First-principles data

crystal & symmetry & system & theory & remark & result \\
\hline
RbCl$_{2}$F & P4/mmm & -0.5% uniaxial strain along [100] & HSE & - & theoretical smallest direct gap 4.210 eV; energy relative to the unstrained cell 0.055 meV/atom; uniaxial stress, positive in tension -0.127 GPa \\
Heusler FeCo$_{2}$Sn & Fm$\bar{3}$m & - & r²SCAN & - & density of states within about 0.2 eV of the Fermi level 0.145 states/eV per atom; spin polarisation near the Fermi level 97.76 %; largest spin moment on one atom 3.206 μB \\
Ta$_{9}$Sn$_{2}$Pb & C2/m & - & r²SCAN & - & transverse speed of sound in a polycrystal 1.791 km/s; elastic Debye temperature 226.8 K \\
TiIrGe & P$\bar{6}$m2 & +1.5% uniaxial strain along [0001] & GGA-PBEsol & - & volume 14.9 Å³/atom \\
Lu$_{3}$C$_{2}$ & P$\bar{3}$m1 & - & GGA-PBEsol & without LO-TO splitting & highest zone-center phonon 540 cm-1 \\
LiO$_{8}$ & F222 & - & HSE & - & formation energy 0.12 eV/atom \\
ZrFeRhGa & F$\bar{4}$3m & +1.5% biaxial strain in the (001) plane & MS-PBEl & - & energy relative to the unstrained cell 6.885 meV/atom; mean in-plane stress, positive in tension 5.061 GPa \\
Ti6Zn2C & P4/mmm & - & r²SCAN & - & formation energy -0.37 eV/atom \\